the reaction SiH2I2* → SiH2I* + I* on Mo(110) | optB88-vdW//rev-vdW-DF2 (remark: the same calculation in rev-vdW-DF2 missed its lab check; it probably has a faster way to split; no saddle, as the path falls straight to the products; a reactant or product has no intact minimum; further bonds break past the saddle) | maximum energy along the proposed reaction path, relative to the gas-phase reactant: -3.66 eV
bond scission of adsorbed SiH2Cl2 that gives SiHCl2* and H* on rhodium (111) | RPBE//rev-vdW-DF2 (remark: it probably has a faster way to split; no saddle was found on the path; a reactant or product has no intact minimum) | maximum energy along the proposed reaction path, relative to the gas-phase reactant: 0.23 eV
the reaction O3* → O2* + O* on Ru(0001) precovered with 1.3 (EtCp) per nm², 1.59 nm² cell | r2SCAN+rVV10//rev-vdW-DF2 (remark: the same calculation in rev-vdW-DF2 missed its lab check on clean surfaces' barriers; no saddle, as the path falls straight to the products; a reactant or product has no intact minimum; further bonds break past the saddle) | maximum energy along the proposed reaction path, relative to the gas-phase reactant: -4.03 eV
reaction Ir(C2H4)2(Cp)* → Ir(cyclo[CCHCHCHCH])(C2H4)2* + H* on Ir(111) | RPBE//rev-vdW-DF2 (remark: the barrier may be too low, as DFT didn't follow the whole path; no saddle, as the path falls straight to the products) | maximum energy along the proposed reaction path, relative to the gas-phase reactant: 0.68 eV
reaction Al(CH3CH(CH2)CH3)3* → Al(CH3CH(CH2)CH3)2* + CH3CH(CH2)CH3* on Al-terminated θ-CuAl2(001) precovered with 15.9 Al per nm², cell cross-section 1.83 nm^2 | RPBE//rev-vdW-DF2 (remark: the surface itself rearranges; no saddle was found on the path; the top lies below the separated reactants or products) | maximum energy along the proposed reaction path, relative to the gas-phase reactant: 0.26 eV
bond scission of adsorbed WO2Br2 that gives WOBr2* and O* on tungsten (110) | rev-vdW-DF2 (remark: this method missed its lab check; the barrier may be far too high, as the path may not begin at the reactant's lowest pose; no saddle, as the path falls straight to the products; further bonds break past the saddle) | maximum energy along the proposed reaction path, relative to the gas-phase reactant: -4.25 eV
I-loss step SiCl3I* → SiCl3* + I* on the ScSi(010) slab (Sc/Si-terminated, bulk cell edges c < a < b) | r2SCAN+rVV10//rev-vdW-DF2 (remark: the same calculation in rev-vdW-DF2 missed its lab check; it probably has a faster way to split; no saddle, as the path falls straight to the products; a reactant or product has no intact minimum) | maximum energy along the proposed reaction path, relative to the gas-phase reactant: -3.33 eV
elementary step I2* → 2 I* on NiAl(110) with mixed Al/Ni termination | r2SCAN+rVV10//rev-vdW-DF2 (remark: the same calculation in rev-vdW-DF2 missed its lab check; no saddle, as the path falls straight to the products; a reactant or product has no intact minimum) | maximum energy along the proposed reaction path, relative to the gas-phase reactant: -2.89 eV
iodine loss from adsorbed SiI4 (SiI4* → SiI3* + I*) on the Si/Ti-terminated C54-TiSi2(131) slab with bulk axes a < b < c | rev-vdW-DF2 (remark: this method missed its lab check; it probably has a faster way to split; no saddle, as the path falls straight to the products; a reactant or product has no intact minimum) | maximum energy along the proposed reaction path, relative to the gas-phase reactant: -2.92 eV
surface decomposition of Si3H8* to SiH3SiH2SiH2* + H* on the Si termination of Mo5Si3(110) | optB88-vdW//rev-vdW-DF2 (remark: the same calculation in rev-vdW-DF2 missed its lab check; it probably has a faster way to split; no saddle, as the path falls straight to the products; a reactant or product has no intact minimum; further bonds break past the saddle) | maximum energy along the proposed reaction path, relative to the gas-phase reactant: -1.75 eV
the reaction Al(CH3CH(CH2)CH3)2(CH2CHCH2)* → Al(CH3CH(CH2)CH3)(CH2CHCH2)* + CH3CH(CH2)CH3* on Al/Rh-terminated RhAl(110) | rev-vdW-DF2 (remark: this method missed its lab check; no saddle was found on the path) | maximum energy along the proposed reaction path, relative to the gas-phase reactant: -2.45 eV
dissociation of Ni(acac)2* into Ni(acac)* and acac* on the Ni(111) surface, acac: acetylacetonate | RPBE//rev-vdW-DF2 (remark: close to its periodic image, so may depend on the cell's size; no saddle, and the path may rise further) | maximum energy along the proposed reaction path, relative to the gas-phase reactant: 1.78 eV